DFT results

* MgZnSe2 (R-3m), +3.38% shear strain between [11-20] and [0001]: PBEsol+U (remark: doubtful) electron effective mass 0.32 m₀
* cubic zinc oxide (ZnO) (F-43m), external pressure of 15 GPa: GGA-PBEsol electron effective mass 0.14 m₀; vs experimental value: ZnO (P63mc) at ambient pressure: electron mass = 0.28 m_e (density-of-states)
* orthorhombic K2Mg2SbP (Imma): GGA-PBEsol electron effective mass 0.17 m₀
* In2AlPAs2 (I-4m2): GGA-PBEsol electron effective mass 0.05 m₀
* rhombohedral B2AsSb (R3m), ε_[0001] = -0.75%, uniaxial: GGA-PBEsol electron effective mass 0.30 m₀
* trigonal BeZn2S3 (P3m1): LDA electron effective mass 0.41 m₀
* Cs2AgSbCl6 double perovskite (Fm-3m): PW91 electron effective mass 0.35 m₀
* ScAlN2 (P-4m2): GLLB-SC electron effective mass 0.70 m₀
* vacancy-ordered double perovskite cesium hexachlorostannate, under biaxial strain of +1% in the (001) plane: AM05 electron effective mass 0.68 m₀
* wurtzite MgSe (P63mc), -2% biaxial strain in the (0001) plane: GGA-PBE electron effective mass 0.20 m₀
* zinc-blende boron phosphide (F-43m), under biaxial strain of -4.5% in the (111) plane: PBEsol+D3(BJ) electron effective mass 0.34 m₀; vs experimental value: unstrained BP (zincblende, F-43m): electron mass = 0.67 m_e (300 K)
* trigonal GaAl2P2As (P3m1), under biaxial strain of +2% in the (0001) plane: LDA electron effective mass 0.13 m₀
* HfSiC2 (R3m): GGA-PBEsol (remark: doubtful) electron effective mass 0.46 m₀
* tetragonal YAlN2 (P4/nmm): GGA-PBE (remark: doubtful) electron effective mass 0.24 m₀
* geikielite (magnesium titanate): r²SCAN (remark: doubtful) electron effective mass 3.81 m₀
* zinc-blende InP (F-43m): LDA+SOC electron effective mass 0.05 m₀; vs experimental value: electron mass = 0.077 m_e (zincblende, 300 K)